compound, symmetry, case, theory, remark, surface energy σ [J/m²]
Cr-Rh compound CrRh, "P4/mmm, no. 123", "(110) face, thickness t = 7.4 Å", PBEsol, doubtful: the reference from which the result counts may be unsound, 3.02
cadmium silicon diphosphide chalcopyrite (110), -, thickness t = 18.0 Å, HSE06, -, 0.78